compound  symmetry  case  theory  result
VW₁₂Pb  I4/mmm, tetragonal  -  r2SCAN meta-GGA  ρ_calc 17.54 g/cm^3; decomposition energy ΔEd (compound minus competing phases) 100 meV atom⁻¹; cohesive energy of the solid 7.30 eV per atom; DOS at EF 0.42 per eV per atom
KCu₂PSe₄  P3₁21, trigonal  -  r²SCAN+rVV10  formation energy per atom -0.5 eV per atom
LuAg₄Sc₃S₈  R3m, rhombohedral  (011̄5) surface  r2SCAN meta-GGA  surface energy σ 0.6 J/m²
Sn₃N₄  I4̄3d, cubic  ion: Cu, by: interstitial, directions: 1  HSE06 (on a learned potential's structures, which DFT didn't relax again where its forces were small, with any size correction from that potential's own relaxations, and in HSE06's lattice)  HSE06 migration barrier of interstitial Cu along the lowest-energy path 0.66 eV